According to r²SCAN+rVV10, averaged at 300 K, hexagonal Al3BC (P63/mmc, #194) has a mean hole effective mass m_h* of 0.57 mₑ. According to r²SCAN, averaged at 300 K, stishovite (SiO2) (P42/mnm) has a mean hole effective mass m_h* of 1.30 mₑ.